## bare Rh(111), surface Rh atom (bonded to 9 Rh, and to Br of the adsorbate; level with the adsorbate-free surface's top heavy atom; one of 8 alike) beside reacted SiBr4 (split into BrSi (on Rh) and 3 × Br (on Rh)), coverage 1.01 per nm²
r2SCAN on r2SCAN+rVV10 geometries results
remark: other products may be lower
Rh Bader charge (ground state): 0.05 e
QTAIM charge of Rh in the presence of the core hole, including the hole's charge: -0.08 e
range (max − min) of Rh 3d5/2 shifts over like atoms in the initial-state approximation: 0.13 eV